Calculated properties

second transition state in the aqueous oxidation of the Si-B bond of SiF3-BH3⁻ (a cluster model of boron-doped silicon) by peracetic acid, 3 further explicit waters, etchant at 1 mol/L, multistep oxidation; at this point: B-O forms, Si-B breaks, O-O breaks and H transfer / B3LYP-D4/C-PCM / distance between the central Si and the leaving B: 2.052 Å / magnitude of the imaginary frequency ν‡: 477 cm⁻¹
tetragonal O₃SrTi in No. 140, Ru_Ti, μ_tot(q = +1) = 3 μB, μ_tot(q = 0) = 2 μB / r²SCAN (remark: depends on the cell's size; may include a distortion of the host itself) / configuration-coordinate difference ΔQ between the q = +1 and q = 0 equilibrium geometries: 1.71 amu^½ Å / maximum displacement of any atom between the q = +1 and q = 0 geometries: 0.08 Å
In-Ga-Zn oxide (amorphous, 1:3:2 metal atomic ratio), Zn atom (bonded to 4 O; 2.81 Å from the defect) at an O vacancy (charge 0; the missing O was bonded to 2 Ga and 1 Zn; nearest metals Ga at 1.7 Å, Ga at 1.7 Å, Zn at 2.8 Å, Ga at 3.2 Å and Ga at 3.3 Å) / HSE06 on r2SCAN geometries (remark: such values missed their lab check; a learned potential made the glass) / C_Q(⁶⁷Zn): 36.1 MHz
clean GaAs (110), reaction AsH3(g) → AsH2* + H* (dissociative adsorption; AsH2 goes to the In atom and H to the As atom) at two bonded surface atoms (bare In and bare As), lateral cell area of 1.35 nm² / transition-state theory on ωB97M-V//r2SCAN+rVV10 (remark: r2SCAN+rVV10 missed its lab check on barriers) / decadic logarithm of the rate per available site in 1/s, from the gas phase over the barrier, at 1 Torr and 400 °C: -4.5 / decadic logarithm of the rate per available site in 1/s, from the gas phase over the barrier, at 1 Torr and 550 °C: -3.1 / decadic logarithm of the rate per available site in 1/s, from the gas phase over the barrier, at 1 Torr and 700 °C: -2.2 / lg(k/s⁻¹), adsorbed state → TS, at 400 °C: 1.0 / lg(k/s⁻¹), adsorbed state → TS, at 550 °C: 3.1 / lg(k/s⁻¹), adsorbed state → TS, at 700 °C: 4.5
H interstitial in amorphous In-Ga-O (In:Ga = 1:1), realization no. 2 of the 180-atom cell / DD-PBE0 + transition-state theory with r2SCAN prefactors (remark: a learned potential made the glass; the activation energy is too high, to judge by measurements) / log₁₀(D₀ / cm² s⁻¹) for charge state +1, 100–400 °C: -0.9
Cu deposited on Cu(111) by thermal ALD, [Cu(iPr-amd)]2 dose followed by (CH₃)₂NNH₂ dose, doses: 10 Pa for 2 s then 100 Pa for 10 s, with 5 s purges, iPr-amd: N,N'-diisopropylacetamidinate / a mean-field microkinetic model on optB88-vdW//rev-vdW-DF2 (worse than guessing on published processes) (remark: this model missed its lab check; the precursor already loosens a ligand as it lands; the model has no sink for the precursor's carbon, so any that stays limits growth; unlimited, CVD-like growth from an endless supply of gas, with solid C favoured) / net growth per cycle (GPC) of Cu at 400 °C: 54000 atoms/nm²
In-Ga-Zn oxide (amorphous, 3:1:2 metal atomic ratio), O atom (bonded to 3 In and 1 Ga; 2.91 Å from the defect) at interstitial H (charge -1; as H on metal; nearest metals Ga at 1.7 Å, In at 1.9 Å, In at 2.3 Å, Zn at 3.2 Å and Ga at 3.5 Å) / r²SCAN (remark: not checked against measurements; a learned potential made the glass; usually not the lowest form at this charge; without the cell's charged background, about 0.2 eV higher per unit of positive charge; with the core hole its sign may differ) / initial-state O 1s binding energy relative to the average for oxygen in the defect-free film: 0.40 eV / defect-induced initial-state shift in the O 1s binding energy of the same atom: 0.00 eV
La interstitial in a-Zr₄₁Si₁₁N₄₈, largest-void insertion with ionic relaxation, mean of the per-site values / r²SCAN (remark: not checked against measurements; a learned potential made the glass; an estimate, as the glass settled further at some sites) / solution energy with bulk lanthanum as the reference state: -0.54 eV
breaking of the Si-Si bond by HF₂⁻ in aqueous solution (silicon below its native oxide modeled as the cluster Si(OSiH₃)(SiH₃)₂-SiH₃), microsolvated by 3 extra waters, 1 mol/L etchant, associative route / PBE0-D3(BJ)/SMD//B3LYP-D4 (remark: this method missed its lab check) / ΔG‡(25 °C, largest rise from reactants or any earlier minimum): 87.9 kJ mol⁻¹ / per-bond log10 TST rate (rate in s⁻¹) for 1 M etchant at T = 25 °C: -2.6
α-cristobalite SiO2(101) with 4.9 single silanols per nm², band of the O-H stretch of weakly hydrogen-bonded OH bonded to Si (the lower in wavenumber of 2 such; one mode per cell) at the reacting site before the step O-H* + Hf(MeCp)2Me(OMe) → O-Hf(MeCp)2(OMe)* + CH4, 1.6 nm² cell / PBEsol (remark: not checked against measurements; rough, from few k-points) / absolute IR intensity A per cell (E ∥ surface, both directions summed): 540 km/mol
ordered Ga₀.₁₂₅Al₀.₈₇₅N in No. 8, Mn_Ga, ordered phase of the alloy / HSE06 / d_min(Mn–N), q = -1: 2.05 Å / Mn dopant offset from the lattice site at q = -1: 0.00 Å
gaseous Si(SiCl3)Cl, name: chloro(trichlorosilyl)silicon / G0W0@ωB97X-D3(BJ)//ωB97X-D3(BJ) / E_B of occupied level 7 (numbered from the HOMO, degenerate levels grouped): 14.7 eV / E_B of occupied level 8 (numbered from the HOMO, degenerate levels grouped): 16.5 eV / E_B of occupied level 9 (numbered from the HOMO, degenerate levels grouped): 18.1 eV
pristine β-Si₃N₄(0001), Si atom (bonded to 3 H and Si; 2.1 Å above the adsorbate-free surface's top heavy atom) of intact adsorbed Si2H6, θ = 0.67 nm⁻² / r2SCAN+rVV10 (remark: the surface is metastable, as it has a lower form; at best metastable, as a reacted form is lower) / Si-H bond length (min): 1.47 Å / longest Si–H bond length: 1.56 Å / Si–Si bond length: 2.33 Å
Pt(111): cyclo[CH₂CH₂CH₂CH₂CH]* → cyclo[CH₂CH₂CH₂CHCH]* + H* / r2SCAN+rVV10//rev-vdW-DF2 (remark: not checked against measurements) / ΔE_r (each adsorbed species calculated separately): -0.58 eV
monoclinic HfO₂ in No. 14, (W_Hf + Si_Hf) complex, charge +1, spin 1/2, about C1 symmetry, nucleus: Si with 4 O at 1.64 to 1.71 Å, part of the defect, 3.82 Å from the atom with the most spin / HSE06 (remark: the isotropic part lacks core polarization) / ²⁹Si isotropic hyperfine coupling constant: -0.50 MHz / anisotropic ²⁹Si hyperfine constant b (A∥ = a + 2b): -0.29 MHz
GaN, (V_Ga + Mg_Ga) complex, μ_tot(q = +1) = 1 μB, μ_tot(q = 0) = 0 μB / DD-r2SCAN (remark: such values missed their lab check) / full width at half maximum of the emission band at 0 K for electron capture at charge +1: 0.43 eV
Cu(2 ML)/W(110) (pseudomorphic) / PBEsol (remark: the added element's arrangement is assumed) / work function φ: 4.3 eV
the gas-phase reaction Al(CH3)3 + Si(OH)2(OSiH3)2 → Al(OSi(OH)(OSiH3)2)(CH3)2 + CH4, second reactant: a molecular model of a geminal silanol; surface modeled: silica / ωB97X-D3(BJ) (remark: the new group bends back onto the metal, which a surface may not allow) / Al–O Mayer bond order in the first product (new bond): 0.83
wurtzite AlN in P63mc, B on Al's site next to Sc on Al's site, charge +1, spin 1/2, about Cs symmetry, nucleus: Al with 4 N at 1.86 to 1.89 Å, 1.89 Å from the atom with the most spin, mean of 2 alike / HSE06 (remark: the isotropic part lacks core polarization) / a_iso(²⁷Al): -26.8 MHz / axial part b of the aluminum-27 hyperfine interaction (A∥ = A_iso + 2b): 1.36 MHz
F-covered Au(111) (0.9 F atoms per nm² on the terrace), etch step *AuF + *F → AuF2(g) (the Au is an adatom, and takes F from the terrace), A = 1.16 nm² per surface cell / transition-state theory on RPBE//r2SCAN+rVV10 (remark: not checked against measurements; the products lie above the transition state) / log10 of the barrier-crossing rate constant in s⁻¹ at 25 °C: 8.3 / log10 of the barrier-crossing rate constant in s⁻¹ at 250 °C: 10.1 / log10 of the barrier-crossing rate constant in s⁻¹ at 600 °C: 11.1
amorphous In-Ga-Zn oxide (In:Ga:Zn = 2:1:3), O atom (bonded to 3 In and 1 Zn; 3.75 Å from the defect) at an O vacancy (charge +2; the missing O was bonded to 2 In and 2 Zn; nearest metals Zn at 2.1 Å, In at 2.3 Å, In at 2.3 Å, Zn at 2.4 Å and Zn at 3.5 Å) / LAK on r2SCAN geometries (remark: such values missed their lab check; a learned potential made the glass) / oxygen-17 quadrupolar coupling C_Q: -2.29 MHz
ZrF₄ (bulk) in C2/c, etch reaction ZrF4(s) + DME(g) → ZrF4(DME)(g) (DME = 1,2-dimethoxyethane) / r2SCAN+rVV10 / overall reaction energy per atom removed: 1.16 eV
Ge-doped BP (F-43m, 6.7×10²⁰ cm⁻³, 1.56% of B sites substituted), regularly spaced neutral dopants, constrained to the pristine r2SCAN cell, no SO coupling / HSE06 on r2SCAN geometries (remark: not checked against measurements) / no. of mobile electrons per dopant atom: 1 / theoretical energy gap of the pure host crystal: 1.964 eV
(110)Si/SiO₂ structure, added O atom (bonded to 1 H at 0.97 Å and 1 Si at 1.60 Å with an angle of 120°; 4.8 Å into the amorphous SiO2 from the interface) at a Si dangling bond (backed by three O) with added OH (charge 0; 4.5 Å into the amorphous SiO2 from the interface) in a stack / HSE06 (remark: one small model of the interface) / oxygen partial atomic charge (IAO scheme, ground state): -0.86 e
amorphous In-Ga-Zn oxide (In:Ga:Zn = 1:2:1), In atom (bonded to 6 O; 3.28 Å from the defect) at an O vacancy with one H 3.9 Å away (charge -1; as H on metal; the missing O was bonded to 1 In, 2 Ga and 1 Zn; the metals nearest to the vacant site are Ga at 1.8 Å, In at 2.0 Å, In at 2.2 Å, Zn at 2.5 Å and In at 3.2 Å) / r²SCAN (remark: such values missed their lab check, which had only other elements; a learned potential made the glass; the structure isn't a minimum in HSE06; metals trap two of the electrons, and in HSE06 such forms are almost never as stable as charge +1) / indium-115 quadrupolar coupling C_Q: -275 MHz / asymmetry parameter η of the electric field gradient tensor: 0.45
hydroxyl-terminated α-Al₂O₃(0001), 15.3 bridging OH per nm², reaction O-H* + VOCl3 → O-VOCl2* + HCl (first ligand exchange), lateral cell area of 1.37 nm² / ωB97M-V//r2SCAN+rVV10 (remark: not checked against measurements) / reaction energy from separated reactants to separated products: -0.41 eV / energy of the separated products relative to the separated reactants, at the best site found: -1.00 eV / energy of reaction from isolated reactants to adsorbed products, before any product desorbs: -0.90 eV / desorption energy of the gaseous product: 0.49 eV
(01-12) surface of α-AlF₃ at its hexacoordinate site, top Al atom (originally bonded to 6 F) carrying 2 OH (the surface has 2 F fewer), A = 1.92 nm² per surface cell / r2SCAN+rVV10 / QTAIM charge of the Al atom: 2.64 e / Q_Bader(ligands, total): -1.68 e / distance the Al atom is displaced outwards: 0.08 Å / bond length from the Al atom to its nearest bonded surface atom: 1.87 Å / remaining surface coordination of the Al atom, ligands excluded: 3
amorphous In-Ga-Zn oxide (In:Ga:Zn = 3:2:1), In atom (bonded to 4 O; 3.88 Å from the defect) at interstitial H (charge -1; as H on metal; nearest metals Ga at 1.5 Å, In at 2.3 Å, Ga at 3.4 Å, Ga at 3.7 Å and Zn at 3.8 Å) / HSE06 on r2SCAN geometries (remark: such values missed their lab check, which had only other elements; a learned potential made the glass; usually not the lowest form at this charge; includes a lasting rearrangement of the glass) / indium-115 quadrupolar coupling C_Q: -144 MHz
gas-phase ligand-exchange reaction WH(O)F₃ + BH₃ → WH₂(O)F₂ + BH₂F / r2SCAN-D4//ωB97X-D3(BJ) (remark: not checked against measurements) / enthalpy of reaction at 298 K: -19.8 kJ mol⁻¹
amorphous Al2O3 on amorphous InGaZn4O7, added N atom (bonded to 3 Al at 1.85 to 1.91 Å and 1 Zn at 2.04 Å; 2.4 Å into the amorphous Al2O3 from the interface) at an O vacancy with 2 N in place of 2 O beside it (charge 0; 1.3 Å into the amorphous Al2O3 from the interface) in a stack / PBEsol ΔSCF on HSE06 geometries (remark: atoms' shifts narrowly missed their lab check; one small model of the interface; includes a wider rearrangement of the stack; atoms move off their sites) / core-level N 1s binding energy (on a scale that puts the mean O 1s line of the amorphous Al2O3 at 531 eV, calibrated to one measured line of each element): 395.73 eV
Al(CH₃)₃(ads) → Al(CH₃)₂(ads) + CH₃(ads) on the Al-terminated (110) surface of Al₃Ta at a CH₃O precoverage of 8.6 nm⁻², lateral cell area: 1.4 nm² / optB88-vdW//rev-vdW-DF2 (remark: the same calculation in rev-vdW-DF2 missed its lab check on clean surfaces' barriers; the layer has a lower arrangement that the search missed; the saddle has no imaginary mode on a rigid slab; the surface itself rearranges; the layer rearranges into a higher form than its reference, and a lower one may exist; the clean surface was searched harder than the layer; getting through the layer probably has a higher barrier; it binds differently on the clean surface; the clean surface's value is doubtful) / E_TS(covered) − E_TS(clean), both relative to the gas phase: 2.14 eV
CH₃C(O)CC(CH₃)O loss from surface-bound Co(CH₃C(O)CC(CH₃)O), with both fragments remaining adsorbed, on Co/Si-terminated CoSi₂(110) / harmonic transition-state theory on rev-vdW-DF2 (remark: this method missed its lab check on barriers; the barrier may be too low, as DFT didn't follow the whole path) / log₁₀ of the forward rate constant k_f (s⁻¹) at 200 °C: 8.7 / log₁₀ of the forward rate constant k_f (s⁻¹) at 300 °C: 9.4 / log₁₀ of the forward rate constant k_f (s⁻¹) at 400 °C: 9.9